Computed values

We ran r2SCAN on the (10-12) surface of AlNb4C3 MAX phase and found that its γ_surf is 2.34 J m-2.

When the (101) surface of α-silver antimony sulfide [C2/c] is calculated with r2SCAN, the γ_surf is 0.24 J m-2.

When the (110) surface of Ga3Co20B6 [Fm-3m] is calculated with r2SCAN, the γ_surf is 2.38 J m-2.

When the (311) surface of spinel cobalt(II,III) oxide is calculated with r2SCAN (remark: may be polar), the γ_surf is 1.98 J m-2.